Compound, Symmetry, Functional, Lowest optical phonon at the zone centre (negative if imaginary) [cm⁻¹]
Ra2AsI, "R-3m, rhombohedral", PET-MAD-S 1.6 (machine-learned potential), 32.85
Ni6Cu5Al, "Immm, orthorhombic", GGA-PBEsol, 125.4
CsThS2F, P21/m, GGA-PBEsol, 26.41
ScAuCuGa, "F-43m, cubic", GGA-PBEsol, 90.96